Calculated properties

1. monoclinic ScVCl6 (C2/c): r2SCAN+U+rVV10 exfoliation energy 11.4 meV/Å^2, exfoliation energy 48 meV atom⁻¹, exfoliation energy from a more stable stacking 11.8 meV/Å^2, ionization potential (IP) of the isolated layer 7.42 eV
2. Sr2Mo0.25Ru0.75O4 (I4/mmm), chemically disordered alloy: r2SCAN+U (remark: One of its two starts of the spins gave no result, and may have been far lower, so its energies are only upper limits) mean abs. μ_spin in Ru spheres 0.92 μ_B, mean abs. μ_spin in Mo spheres 0.54 μ_B, mean abs. μ_spin in O spheres 0.08 μ_B